Formula; Symmetry; Theory; Result
C₁₅H₁₃MnN₂O₄; P1̄, no. 2; r²SCAN+rVV10; "zz component of the Mn electric-field-gradient tensor in its principal axis system -5.69 ×10²¹ V/m²; ηQ(Mn) 0.69; abs(CQ) for Mn 45.4 MHz; Mn NQR frequency ν_NQR (highest line) 12.6 MHz"
Pr1 Re2; P6₃/mmc, no. 194; r2SCAN; "reflectance (λ = 450 nm) 58 %; reflectance (λ = 550 nm) 63 %; reflectance (λ = 633 nm) 63 %; reflectance (λ = 650 nm) 63 %"
Rh9 Ti2 Zn1; P4/mmm, no. 123; r2SCAN; "titanium 3d occupation number per atom 2.7; occupied Ti 3d band centre relative to EF -2.45 eV; rhodium 4d occupation number per atom 8.3; occupied Rh 4d band centre relative to EF -2.78 eV; zinc 3d occupation number per atom 10; occupied Zn 3d band centre relative to EF -7.06 eV"
Cu1 Ge1 Si3 Zr2; Cmcm, no. 63; r2SCAN; "germanium 4p occupation number per atom 2.8; occupied Ge 4p band centre relative to EF -3.53 eV; silicon 3p occupation number per atom 2.9; occupied Si 3p band centre relative to EF -3.44 eV"